{"formula": "LuNi2Si2", "sg": "I4/mmm", "case": "r2SCAN structure", "xc": "r2SCAN with spin–orbit coupling + Boltzmann transport with a constant relaxation time", "remark": "the same calculation in r2SCAN missed its lab check on Hall coefficients for a constant mean free path", "low-field ordinary Hall constant at 295 K for a field applied along the a direction (positive if hole-like) [×10⁻¹⁰ m³/C]": 1.24, "ordinary Hall resistivity per unit field ρH/B at 295 K for weak B along c (negative for electron-like conduction) [×10⁻¹⁰ m³/C]": -1.32, "direction-averaged initial slope dρ_H/dB of the ordinary Hall resistivity at 295 K (negative if electron-like) [×10⁻¹⁰ m³/C]": 0.387}
{"formula": "orthorhombic LaAuAl", "sg": "Pnma, No. 62", "case": "r2SCAN-relaxed structure, b < c < a", "xc": "r2SCAN + Boltzmann transport with a constant mean free path", "remark": "this method missed its lab check; the bands' parts of the mean Hall coefficient nearly cancel, so unequal scattering could change even its sign", "low-field ordinary Hall constant at 295 K for a field applied along the a direction (positive if hole-like) [×10⁻¹⁰ m³/C]": 0.945, "ordinary Hall coefficient R0 at 295 K in a weak field parallel to b (negative for electron-like carriers) [×10⁻¹⁰ m³/C]": -0.917, "ordinary Hall resistivity per unit field ρH/B at 295 K for weak B along c (negative for electron-like conduction) [×10⁻¹⁰ m³/C]": 2.67, "direction-averaged initial slope dρ_H/dB of the ordinary Hall resistivity at 295 K (negative if electron-like) [×10⁻¹⁰ m³/C]": 0.899}
{"formula": "Ca2Ag7", "sg": "Cmcm", "case": "r2SCAN structure, axes b < a < c", "xc": "LAK + Boltzmann transport with a constant relaxation time", "remark": "the same calculation in r2SCAN missed its lab check on Hall coefficients for a constant mean free path", "low-field ordinary Hall constant at 295 K for a field applied along the a direction (positive if hole-like) [×10⁻¹⁰ m³/C]": 3.00, "ordinary Hall coefficient R0 at 295 K in a weak field parallel to b (negative for electron-like carriers) [×10⁻¹⁰ m³/C]": 2.80, "ordinary Hall resistivity per unit field ρH/B at 295 K for weak B along c (negative for electron-like conduction) [×10⁻¹⁰ m³/C]": 5.51, "direction-averaged initial slope dρ_H/dB of the ordinary Hall resistivity at 295 K (negative if electron-like) [×10⁻¹⁰ m³/C]": 3.77}
{"formula": "LaZnGa", "sg": "P63/mmc", "case": "r2SCAN structure", "xc": "r2SCAN + Boltzmann transport with a constant mean free path", "remark": "this method missed its lab check; the mean Hall coefficient's sign depends on the scattering that is assumed; the bands' parts of the mean Hall coefficient nearly cancel, so unequal scattering could change even its sign", "low-field ordinary Hall constant at 295 K for a field applied along the a direction (positive if hole-like) [×10⁻¹⁰ m³/C]": -0.308, "ordinary Hall resistivity per unit field ρH/B at 295 K for weak B along c (negative for electron-like conduction) [×10⁻¹⁰ m³/C]": -1.39, "direction-averaged initial slope dρ_H/dB of the ordinary Hall resistivity at 295 K (negative if electron-like) [×10⁻¹⁰ m³/C]": -0.668}
{"formula": "YMo6Se8", "sg": "R-3", "case": "r2SCAN structure", "xc": "LAK + Boltzmann transport with a constant mean free path", "remark": "the same calculation in r2SCAN missed its lab check; the mean Hall coefficient's sign depends on the scattering that is assumed; so anisotropic that a polycrystal's value can lie far from the mean", "low-field ordinary Hall constant at 295 K for a field applied along the a direction (positive if hole-like) [×10⁻¹⁰ m³/C]": 10.9, "ordinary Hall resistivity per unit field ρH/B at 295 K for weak B along c (negative for electron-like conduction) [×10⁻¹⁰ m³/C]": -29.6, "direction-averaged initial slope dρ_H/dB of the ordinary Hall resistivity at 295 K (negative if electron-like) [×10⁻¹⁰ m³/C]": -2.63}
{"formula": "hexagonal LaIr3B2", "sg": "P6/mmm, No. 191", "case": "geometry optimized at the r²SCAN level", "xc": "LAK + Boltzmann transport with a constant mean free path", "remark": "the same calculation in r2SCAN missed its lab check; so anisotropic that a polycrystal's value can lie far from the mean", "low-field ordinary Hall constant at 295 K for a field applied along the a direction (positive if hole-like) [×10⁻¹⁰ m³/C]": 1.58, "ordinary Hall resistivity per unit field ρH/B at 295 K for weak B along c (negative for electron-like conduction) [×10⁻¹⁰ m³/C]": 4.64, "direction-averaged initial slope dρ_H/dB of the ordinary Hall resistivity at 295 K (negative if electron-like) [×10⁻¹⁰ m³/C]": 2.60}
{"formula": "cubic BiPtSe", "sg": "P2_13, No. 198", "case": "geometry optimized at the r²SCAN level", "xc": "HSE06 + Boltzmann transport with a constant relaxation time", "remark": "the same calculation in r2SCAN missed its lab check on Hall coefficients for a constant mean free path; the mean Hall coefficient's sign depends on the scattering that is assumed", "ordinary Hall coefficient R0 in the weak-field limit at 295 K (negative for electron-like carriers) [×10⁻¹⁰ m³/C]": -5.49}
{"formula": "orthorhombic BaGe", "sg": "Cmcm, No. 63", "case": "r2SCAN-relaxed structure, c < a < b", "xc": "HSE06 + Boltzmann transport with a constant relaxation time", "remark": "the same calculation in r2SCAN missed its lab check on Hall coefficients for a constant mean free path; the mean Hall coefficient's sign depends on the scattering that is assumed; so anisotropic that a polycrystal's value can lie far from the mean", "low-field ordinary Hall constant at 295 K for a field applied along the a direction (positive if hole-like) [×10⁻¹⁰ m³/C]": 2.32, "ordinary Hall coefficient R0 at 295 K in a weak field parallel to b (negative for electron-like carriers) [×10⁻¹⁰ m³/C]": 44.9, "ordinary Hall resistivity per unit field ρH/B at 295 K for weak B along c (negative for electron-like conduction) [×10⁻¹⁰ m³/C]": -31.5, "direction-averaged initial slope dρ_H/dB of the ordinary Hall resistivity at 295 K (negative if electron-like) [×10⁻¹⁰ m³/C]": 5.26}
{"formula": "orthorhombic Ba2Bi3", "sg": "Immm, No. 71", "case": "r2SCAN-optimized geometry with lattice parameters a < b < c", "xc": "PBEsol + Boltzmann transport with a constant relaxation time", "remark": "the same calculation in r2SCAN missed its lab check on Hall coefficients for a constant mean free path; without dispersion, so weakly bound layers or chains may lie too far apart; a component's sign depends on the scattering that is assumed; so anisotropic that a polycrystal's value can lie far from the mean", "low-field ordinary Hall constant at 295 K for a field applied along the a direction (positive if hole-like) [×10⁻¹⁰ m³/C]": -0.717, "ordinary Hall coefficient R0 at 295 K in a weak field parallel to b (negative for electron-like carriers) [×10⁻¹⁰ m³/C]": 13.8, "ordinary Hall resistivity per unit field ρH/B at 295 K for weak B along c (negative for electron-like conduction) [×10⁻¹⁰ m³/C]": 5.25, "direction-averaged initial slope dρ_H/dB of the ordinary Hall resistivity at 295 K (negative if electron-like) [×10⁻¹⁰ m³/C]": 6.11}
{"formula": "tetragonal LuAu4", "sg": "I4/m, No. 87", "case": "geometry optimized at the r²SCAN level", "xc": "HSE06 + Boltzmann transport with a constant relaxation time", "remark": "the same calculation in r2SCAN missed its lab check on Hall coefficients for a constant mean free path", "low-field ordinary Hall constant at 295 K for a field applied along the a direction (positive if hole-like) [×10⁻¹⁰ m³/C]": 1.98, "ordinary Hall resistivity per unit field ρH/B at 295 K for weak B along c (negative for electron-like conduction) [×10⁻¹⁰ m³/C]": -1.18, "direction-averaged initial slope dρ_H/dB of the ordinary Hall resistivity at 295 K (negative if electron-like) [×10⁻¹⁰ m³/C]": 0.925}
{"formula": "B19′ ZrCu martensite", "case": "r2SCAN-optimized geometry with lattice parameters a < b < c", "xc": "PBEsol + Boltzmann transport with a constant relaxation time", "remark": "the same calculation in r2SCAN missed its lab check on Hall coefficients for a constant mean free path; the lattice has imaginary phonons at 295 K in one or more functionals; the mean Hall coefficient's sign depends on the scattering that is assumed", "direction-averaged initial slope dρ_H/dB of the ordinary Hall resistivity at 295 K (negative if electron-like) [×10⁻¹⁰ m³/C]": -0.849}
{"formula": "HfSb", "sg": "Cmcm", "case": "r2SCAN structure, axes a < b < c", "xc": "LAK + Boltzmann transport with a constant relaxation time", "remark": "the same calculation in r2SCAN missed its lab check on Hall coefficients for a constant mean free path; the mean Hall coefficient's sign depends on the scattering that is assumed", "low-field ordinary Hall constant at 295 K for a field applied along the a direction (positive if hole-like) [×10⁻¹⁰ m³/C]": -4.42, "ordinary Hall coefficient R0 at 295 K in a weak field parallel to b (negative for electron-like carriers) [×10⁻¹⁰ m³/C]": 5.64, "ordinary Hall resistivity per unit field ρH/B at 295 K for weak B along c (negative for electron-like conduction) [×10⁻¹⁰ m³/C]": -3.48, "direction-averaged initial slope dρ_H/dB of the ordinary Hall resistivity at 295 K (negative if electron-like) [×10⁻¹⁰ m³/C]": -0.752}
{"formula": "cubic Os3Sn7", "sg": "Im-3m, No. 229", "case": "geometry optimized at the r²SCAN level", "xc": "LAK + Boltzmann transport with a constant mean free path", "remark": "the same calculation in r2SCAN missed its lab check", "ordinary Hall coefficient R0 in the weak-field limit at 295 K (negative for electron-like carriers) [×10⁻¹⁰ m³/C]": 10.4}
{"formula": "hexagonal BaSn5", "sg": "P6/mmm, No. 191", "case": "geometry optimized at the r²SCAN level", "xc": "r2SCAN + Boltzmann transport with a constant mean free path", "remark": "this method missed its lab check; the bands' parts of the mean Hall coefficient nearly cancel, so unequal scattering could change even its sign; so anisotropic that a polycrystal's value can lie far from the mean", "low-field ordinary Hall constant at 295 K for a field applied along the a direction (positive if hole-like) [×10⁻¹⁰ m³/C]": 1.13, "ordinary Hall resistivity per unit field ρH/B at 295 K for weak B along c (negative for electron-like conduction) [×10⁻¹⁰ m³/C]": -0.129, "direction-averaged initial slope dρ_H/dB of the ordinary Hall resistivity at 295 K (negative if electron-like) [×10⁻¹⁰ m³/C]": 0.708}
{"formula": "hexagonal Zr4Al3", "sg": "P6/mmm, No. 191", "case": "geometry optimized at the r²SCAN level", "xc": "HSE06 + Boltzmann transport with a constant mean free path", "remark": "the same calculation in r2SCAN missed its lab check; may not be converged", "low-field ordinary Hall constant at 295 K for a field applied along the a direction (positive if hole-like) [×10⁻¹⁰ m³/C]": -0.148, "ordinary Hall resistivity per unit field ρH/B at 295 K for weak B along c (negative for electron-like conduction) [×10⁻¹⁰ m³/C]": 5.94, "direction-averaged initial slope dρ_H/dB of the ordinary Hall resistivity at 295 K (negative if electron-like) [×10⁻¹⁰ m³/C]": 1.88}
{"formula": "antiperovskite La3AlC", "case": "geometry optimized at the r²SCAN level", "xc": "r2SCAN with spin–orbit coupling + Boltzmann transport with a constant mean free path", "remark": "the same calculation in r2SCAN missed its lab check", "ordinary Hall coefficient R0 in the weak-field limit at 295 K (negative for electron-like carriers) [×10⁻¹⁰ m³/C]": 6.53}